ordered ZnTe0.25Se0.25S0.5 (Pm, No. 6) (superlattice, 2/2 stacking) was studied in GGA-PBEsol, where its volume equals 22.1 Å³ per atom.
Within GGA-PBEsol, HfWN2 (P-6m2) is found to have a volume of 10.8 Å³ per atom.
Within SevenNet-0 (machine-learned potential), Hf2PbBaO6 (P4/mmm, No. 123) is found to have a volume of 14.6 Å³ per atom.
A 2D slab of SnSiCS was studied in GGA-PBEsol (remark: doubtful), where its ionization energy equals 4.43 eV.
Within r²SCAN, a 2D slab of PtTe (bilayer, parallel stacking, Te over Te) is found to have a theoretical band gap of 0.00 eV.
Within GGA-PBEsol, ordered Ta0.5Nb0.5Re (C2/m, No. 12) is found to have a density of states within about 0.4 eV of the Fermi level of 0.570 states/eV per atom.
Within GGA-PBEsol, ordered PbHf0.5Zr0.5O3 (P4mm, No. 99) (superlattice, 2/2 stacking) is found to have a formation energy of -2.61 eV per atom.
ordered Ta0.5Nb0.5WGeSi3 (Pm, No. 6) (superlattice, 1/1 stacking) was studied in PET-MAD-S 1.6 (machine-learned potential), where its formation energy equals -0.27 eV per atom.